DFT results

compound  symmetry  theory  workfunction [eV]
SrMg₅Si₂ (001)  Immm, #71  DFT (r2SCAN)  3.29